Computed values

Ti<sub>2</sub>Ba<sub>2</sub>Se<sub>3</sub>Te<sub>3</sub> (space group P-6m2), 2 GPa / SevenNet-l3i5 (machine-learned potential) / V/N 28.2 Å³ per atom
Cd<sub>6</sub>Ca<sub>2</sub>SiGe (space group P4mm), ε_[001] = -0.8%, uniaxial / PBE / theoretical band gap 0.00 eV
MoWS<sub>2</sub>Se<sub>2</sub> (space group P-6m2), -3% (0001) biaxial strain / PBE+D3(BJ) / E<sub>strained</sub> − E<sub>unstrained</sub> 29.33 meV per atom / average in-plane stress (tensile positive) -8.771 GPa
GaIn<sub>3</sub>Se<sub>4</sub>, 2D form, biaxial strain ε<sub>∥</sub> = +4% / HSE06@PBE / theoretical smallest valence-to-conduction band gap at the same k-point 1.720 eV